DFT results

Task: estimate the r2SCAN+rVV10 result for a C atom (bonded to 3 H and C; one of 6 alike) of intact adsorbed Ga(iPr)3 on α-cristobalite SiO2(101) slab with single (Q3) silanols at a coverage of 4.9 nm⁻² (surface coverage 0.61 nm⁻²).
Answer: d_min(C–H) 1.09 Å, maximum bond distance r_max(C–H) 1.10 Å, interatomic distance between bonded C atoms 1.53 Å and height h above the top non-H atom of the adsorbate-free slab 1.3 Å

Task: estimate the r2SCAN+rVV10 result for a C atom (bonded to 2 H, C and Zn, and to W of the surface) of intact adsorbed ZnEt2 on bare W(110) slab (surface coverage 0.88 nm⁻²) (remark: at best metastable, as a reacted form is lower).
Answer: d_min(C–H) 1.10 Å, maximum bond distance r_max(C–H) 1.12 Å, interatomic distance between bonded C atoms 1.52 Å, C–Zn bond length 2.25 Å, adsorbate–substrate bond distance d(C–W) 2.34 Å and height h above the top non-H atom of the adsorbate-free slab 2.4 Å

Task: estimate the r2SCAN+rVV10 result for a C atom (bonded to 3 H and N; one of 2 alike) of intact adsorbed SiH3(NMe2) on amorphous HfO2 with a surface OH density of 6.7 nm⁻² (surface coverage 0.84 nm⁻²) (remark: one small patch, and a learned potential made the glass).
Answer: d_min(C–H) 1.09 Å, maximum bond distance r_max(C–H) 1.10 Å, C–N bond length 1.48 Å and height h above the top non-H atom of the adsorbate-free slab -0.1 Å